Simulation summary

| Formula | Symmetry | Theory | K0 [GPa] |
|---|---|---|---|
| CoCu | P2/m, No. 10 | SevenNet-0 (machine-learned potential) | 164 |
| CaHfIrZn | F-43m, No. 216 | GGA-PBEsol | 119 |
| MgZr2O5 | Cmcm, No. 63 | rigid-ion Morse (force field) | 162 |
| CdAlInO4 | Imma, No. 74 | MACE-MPA-0 (machine-learned potential) | 142 |
| HfZr3CN3 | Amm2 | PET-OMAD-S (machine-learned potential) | 235 |
| ordered BiSb0.75As0.25 | R3m, No. 160 | PET-OMAD-S (machine-learned potential) | 40 |
| TaNb4N5 | I4/m | PET-MAD-S 1.6 (machine-learned potential) | 266 |
| Fe4Co6MnNi5 | Fmmm, No. 69 | MEAM (force field) | 200 |
| CoNiZr2O6 | R3, No. 146 | CHGNet 0.3.0 (machine-learned potential) | 111 |
| ordered Cd0.25Mg0.75O | Amm2, No. 38 | GGA-PBEsol | 107 |
| ScGe2NbTe8 | Cm, No. 8 | PET-OMAD-S (machine-learned potential) | 29 |
| Cd6SeS2Te3 | P31m, No. 157 | PET-OMat-S (machine-learned potential) | 41 |